Q: What does r2SCAN ΔSCF give for Bi on Ge's site next to In on Ge's site in diamond-cubic Ge (Fd-3m) (at the measured lattice, charge 0, atom: Ge with 3 Ge at 2.42 to 2.43 Å and 1 In at 2.53 Å, 2.5 Å from the defect) (remark: such values missed their lab check; one k-point can split like atoms by about 0.3 eV)?
A: The Ge 2p BE shift vs. pristine crystal is -0.37 eV, the Ge 2p BE shift due to initial-state effects, relative to the perfect lattice is -0.33 eV and the core-hole screening component of the germanium 2p XPS chemical shift vs. the defect-free crystal is -0.04 eV.